Formula, Space group, Theory, L*, CIELAB a*, b* value, C* (CIELAB color)
CoNiCu, "P4/nmm, No. 129", r²SCAN, 86, -2, 5, 6
FeCo, "P4mm, No. 99", r²SCAN, 76, 3, 1, 3
La2Y2Au3, "I213, No. 199", r²SCAN, 85, -2, 10, 10
NiPd2Sb6, "P-31m, No. 162", r²SCAN, 84, -1, 1, 1
Sc2Co, "I4/mcm, No. 140", r²SCAN, 78, 0.00, 3, 3
TaRhGa, "P-6m2, No. 187", r²SCAN, 79, 0.00, -1, 1
MnCo2PtN, "P4/mmm, No. 123", r²SCAN, 78, -5, 3, 6
Fe6GaGe, "P-6m2, No. 187", r²SCAN, 80, 0.00, 1, 1
MgPdZn, "Imma, No. 74", r²SCAN, 86, -2, 9, 10
simple hexagonal tin, -, r²SCAN, 94, -2, -2, 2
MgPdSn, F-43m, r²SCAN, 93, -14, 56, 58
TiNb3Ga2C2, "P3m1, No. 156", r²SCAN, 74, 1, -3, 3
Sc4PtAl3, "P4/mmm, No. 123", r²SCAN, 81, 0.00, 6, 6
WPdPt, Imm2, r²SCAN, 80, 1, -1, 2
Sc2SbS, "R3m, No. 160", r²SCAN, 73, -1, 6, 6
Sr5Zn4, C2/m, r²SCAN, 85, -1, 10, 10
Ta2PtSe4S2, "C2/m, No. 12", r2SCAN+rVV10, 65, 0.00, -1, 1
SrPdZnGa2, "I-4m2, No. 119", r²SCAN, 83, -3, 7, 8
YCuZn, "Pnma, No. 62", r²SCAN, 82, 2, 14, 14
Y3Mg7Ru, "P63/mmc, No. 194", r²SCAN, 85, 1, 4, 4
Ca2Pd3Sn2, "R3m, No. 160", r²SCAN, 73, -8, 2, 8
CoNiRh, "Imm2, No. 44", r²SCAN, 86, 0.00, 1, 1
CaGeP, "P4/nmm, No. 129", r²SCAN, 70, -7, 2, 7
Ca2Yb(BO3)2, C2/m, r²SCAN, 33, 0.00, -7, 7
Ta5Al3, "Cmmm, No. 65", r²SCAN, 79, 0.00, 3, 3
La3PtIn11, "P4/mmm, No. 123", r²SCAN, 87, -2, 6, 6
Mo2IrB2, "Pnnm, No. 58", r²SCAN, 83, 0.00, 7, 7
Cu2VSe4, "P-42m, No. 111", r2SCAN+rVV10, 62, 4, 0.00, 4
HoRuGa3, Pm-3m, r²SCAN, 78, -2, 3, 4
Ba2Zn3Si4, C2/m, r²SCAN, 75, 1, -2, 2
Ti4WC5, R-3m, r²SCAN, 71, -1, -4, 4
La2RuPt3Ga4, "P-4m2, No. 115", r²SCAN, 79, -3, 3, 4